{"formula": "rutile SnO2", "sg": "P42/mnm", "case": "P on O's site, net spin 1 μB at charge +4 and 0 μB at charge +3", "xc": "DD-r²SCAN", "remark": "it has rearranged away from the named sites; one charge is never the lowest (negative U); the same atoms are lower as another defect; an unsure charge correction; such values missed their lab check", "vertical defect-to-conduction-band transition energy, initial charge +3 [eV]": 1.57, "E_em^vert (h⁺ capture, initial q = +3) [eV]": 2.41}
{"formula": "beta-Si3N4", "sg": "P63/m", "case": "Pd on Si's site, charge 0, spin 1, about C1 symmetry, nucleus: Si with 4 N at 1.71 to 1.75 Å, 2.89 Å from the atom with the most spin", "xc": "HSE", "remark": "the ground state is unsure", "net spin within the atom's Voronoi cell [electrons]": 0.003, "s-projected spin magnetization within the atom's PAW sphere [electrons]": -0.001, "integrated p spin density inside the atomic PAW sphere [electrons]": -0.002, "d-projected spin magnetization within the atom's PAW sphere [electrons]": 0.003}